{"compound": "amorphous HfO2 with 6.7 OH per nm²", "system": "recoil ejection of Hf(OH) from the surface, kick along the outward normal to the group Hf(OH) as a whole, which has 5 Hf-O bonds to the surface and whose Hf lies 3.64 Å below the highest atom, 1.19 nm² cell at 0 K, one trajectory after a recoil of 21.96 eV, the departing fragment being the kicked atoms with any ligands that hung on them, less any that have broken away", "method": "r²SCAN molecular dynamics", "remark": "may be off, as the trajectory didn't conserve energy well; a learned potential made the glass", "magnetic moment within the departing fragment's atomic spheres (at 259.5 fs) [μB]": 0.00}
{"compound": "Si(100)-(2×1), with one Cl on each dimer atom", "system": "recoil ejection of SiCl from the surface, kick 50° from the outward normal at a random open azimuth to the group SiCl as a whole, which has 3 Si-Si bonds to the surface and whose Si lies 1.94 Å below the highest atom, 1.18 nm² cell at 0 K, one trajectory after a recoil of 8.587 eV, the departing fragment being the kicked atoms with any ligands that hung on them, less any that have broken away", "method": "r²SCAN molecular dynamics", "remark": "may be off, as the trajectory didn't conserve energy well", "magnetic moment within the departing fragment's atomic spheres (at 589.18 fs) [μB]": 0.00}